compound; space group; system; theory; surface energy [J/m²]
CaNiAl6; P4/mmm; (001) surface, ending in half a plane of Ca over Al; r2SCAN meta-GGA; 1.06